First-principles data

Q: What does r²SCAN give for BaMg(SO4)2 [P-3]?
A: The density is 3.63 g/cm³, the energy above competing phases is -3 meV/atom and the cohesive energy is 4.99 eV/atom.

Q: What does r²SCAN give for ScRhBi [F-43m]?
A: The density is 9.00 g/cm³, the energy above competing phases is -54 meV/atom, the cohesive energy is 4.71 eV/atom and the states at Fermi level is 0.86 per eV per atom.

As measured, NpH3 (P-3c1) has a density of 9.64 g/cm³ (298 K).
Q: What does r²SCAN give for NpH3 [P63/mmc]?
A: The density is 9.66 g/cm³, the energy above competing phases is 74 meV/atom and the cohesive energy is 3.40 eV/atom.

Task: estimate the r²SCAN result for PtSn4 [Ccce].
Answer: density 9.29 g/cm³, energy above competing phases 43 meV/atom, cohesive energy 3.96 eV/atom and states at Fermi level 0.29 per eV per atom